Computed values

Compound & Space group & System & Functional & Formation energy E$_f$ [eV] \\
\hline
Hg$_3$Zn$_4$S$_7$ & I-4m2 & neutral sulfur vacancy (VS) (site 3 of 4), 28-atom cell, μ$_i$ = μ$_i$(pure element) & PET-OMat-S (machine-learned potential) & 1.58 \\